First-principles data

Task: estimate the r²SCAN+D3(BJ) result for CaCu$_3$O$_4$ (calcium copper oxide) in Cmmm, No. 65 (uniaxially strained by -1.5% along [010]).
Answer: magnetic moment 0.12 μB/atom

Q: What does PBEsol give for a 2D form of zirconium silicon telluride (uniaxial ε = +1% along the shortest lattice translation)?
A: The workfunction is 4.78 eV.

Q: What does LDA give for ilmenite-type zinc tin trioxide (uniaxial [0001] strain of +1%, laterally clamped)?
A: The hole effective mass (harmonic mean over directions) is 2.052 mₑ.

Task: estimate the HSE06 result for Sc4SiGeO10 in I-4m2.
Answer: V/N 12.8 Å³ per atom

Task: estimate the vdW-DF2 result for FrLi3S2 in P-3m1.
Answer: hole effective mass (harmonic mean over directions) 2.924 mₑ, VRH shear modulus G 4.52 GPa, polycrystalline Young's modulus (Hill) 11.69 GPa, elastic stiffness c11 16.32 GPa and elastic stiffness c12 7.42 GPa

Task: estimate the MACE-MPA-0 (machine-learned potential) result for HfTe (hafnium telluride) in P$\bar{6}$m2, No. 187.
Answer: E$_{form}$ -0.63 eV per atom

Q: What does HSE06 give for YHfIr$_2$ intermetallic in P4/mmm, No. 123?
A: The average DOS within approximately ±0.2 eV of the Fermi level is 0.389 states/eV per atom and the average Fermi velocity is 5.779 10⁵ m/s.

Task: estimate the r²SCAN result for SrPbGeSe$_4$ in Ama2, No. 40 (under +3.6% shear between [100] and [010]).
Answer: theoretical direct gap E$_g$,dir 1.996 eV